InPt5Te2 (I4/mmm)
functional: DFT-r2SCAN
density: 13.35 g/cm³
energy above competing phases: -12 meV/atom
cohesive energy: 4.84 eV/atom
states at Fermi level: 0.38 per eV per atom

NaCl(110) (Fm-3m) deposited on BaTiO3(11-20) (R3m), coincidence cell 2
functional: r2SCAN+rVV10 with HSE06 band edges
valence offset (film less substrate): -1.83 eV
conduction offset (film less substrate): 1.19 eV